Simulation summary

Rb4K2OTe2 (space group I4/mmm)
functional: r2SCAN+D3(BJ)-ATM
formation energy: -1.22 eV/atom

Ti4SiC2As (space group P-6m2)
functional: PET-OMat-S (machine-learned potential)
formation energy: -0.86 eV/atom

Ba3Au2Hg2As4 (space group P-3m1)
functional: TPSS
remark: doubtful: it includes the strain energy of another functional's geometry
formation energy: -0.73 eV/atom

Cu3Ge (space group I4/mmm)
functional: rVV10
remark: doubtful: it includes the strain energy of another functional's geometry
formation energy: 0.08 eV/atom

stannite Cu2CdSnSe4
functional: PET-OMat-S+D3(BJ) (machine-learned potential)
formation energy: -0.31 eV/atom

CoSi (space group Immm)
functional: HSE06
formation energy: -0.22 eV/atom
experiment: CoSi (P213): formation enthalpy = -100.42 kJ/mol

Sr2Au (space group I4/mmm)
functional: PBEsol
formation energy: -0.49 eV/atom

SrCaAsBr (space group R3m)
functional: mBEEF
formation energy: -1.79 eV/atom

Mg3Zn2S4Te (space group P1)
functional: LDA
formation energy: -1.08 eV/atom

Ca2La4Mn2ON (space group I4/mmm)
functional: PBEsol
formation energy: -0.61 eV/atom

La2CoNiSe6 (space group R-3)
functional: HSE06
formation energy: -1.14 eV/atom

PdAl4Si (space group R-3m)
functional: r2SCAN
formation energy: -0.31 eV/atom

Li3LaBi2 (space group P-3m1)
functional: HSE06
formation energy: -0.89 eV/atom

V2WSi2 (space group P4/mbm)
functional: r2SCAN
formation energy: -0.40 eV/atom

L11 PdPt (space group R-3m)
functional: vdW-DF-cx
formation energy: -0.04 eV/atom

MnSnNi10 (space group C2/m)
functional: optB86b-vdW
remark: doubtful: it includes the strain energy of another functional's geometry
formation energy: -0.07 eV/atom

GaScGe2O7 (space group C2)
functional: SevenNet-l3i5 (machine-learned potential)
formation energy: -2.10 eV/atom

ZnGaAlS3O (space group P1)
functional: r2SCAN
formation energy: -1.33 eV/atom

Ti2Al3 (space group Fdd2)
functional: r2SCAN
formation energy: -0.43 eV/atom

ordered AlP0.5Sb0.5 (space group Pmn21)
functional: WC
remark: doubtful: it includes the strain energy of another functional's geometry
formation energy: -0.30 eV/atom

SnZrPb2O7 (space group C2)
functional: r2SCAN
formation energy: -1.68 eV/atom

BeCd2ZnSe4 (space group R3m)
functional: PBEsol
formation energy: -0.57 eV/atom

YScNb2O8 (space group P2)
functional: optB86b-vdW
formation energy: -3.27 eV/atom

BaAgSn3 (space group I4mm)
functional: vdW-DF
formation energy: -0.40 eV/atom